Q: What does r2SCAN+rVV10 give for an O atom (bonded to H and C; donating an H bond to O) of intact adsorbed acetylacetone (enol) on (001) facet of monoclinic-phase HfO2, fluorinated to 7.6 bridging F per nm² (coverage 0.95 per nm²) (remark: one of several forms of this termination; the surface is metastable, as it has a lower form)?
A: The bond length O-H is 1.00 Å, the bond length O-C is 1.31 Å, the hydrogen-bond length from H to its acceptor (donated to O) is 1.64 Å and the height above the adsorbate-free surface's top heavy atom is 1.7 Å.